{"formula": "MgPd2Sb", "sg": "Fm-3m", "xc": "DFT (LDA)", "remark": "without LO-TO splitting", "ω_max(Γ) [cm^-1]": 240}
{"formula": "HfTiSe4", "sg": "P2/m", "case": "+2% biaxial strain in the (100) plane", "xc": "r2SCAN+D3(BJ)", "remark": "without LO-TO splitting", "ω_max(Γ) [cm^-1]": 263}
{"formula": "Pb3ZnSn2Te6", "sg": "Amm2", "xc": "PET-OMAD-S (machine-learned potential)", "remark": "without LO-TO splitting", "ω_max(Γ) [cm^-1]": 133}
{"formula": "Ga4Se3S2", "sg": "C2/m", "xc": "DFT (r2SCAN)", "remark": "without LO-TO splitting", "ω_max(Γ) [cm^-1]": 284}
{"formula": "MgFePt2", "sg": "P4/mmm", "case": "(001) in-plane biaxial strain of -0.5%", "xc": "EAM (force field)", "remark": "doubtful: it relaxed to a cell whose proportions differ from the given one's by over 8%; without LO-TO splitting", "ω_max(Γ) [cm^-1]": 264}
{"formula": "Ba2LaRuO6", "sg": "R-3", "case": "-0.75% biaxial strain in the (0001) plane", "xc": "hybrid DFT (HSE06)", "remark": "not the ground state; without LO-TO splitting", "ω_max(Γ) [cm^-1]": 768}
{"formula": "Ba6S5Te", "sg": "C2/m", "xc": "rev-vdW-DF2", "remark": "without LO-TO splitting", "ω_max(Γ) [cm^-1]": 218}
{"formula": "NaAg2InCl6", "sg": "R3", "xc": "MACE-MPA-0 (machine-learned potential)", "remark": "without LO-TO splitting", "ω_max(Γ) [cm^-1]": 262}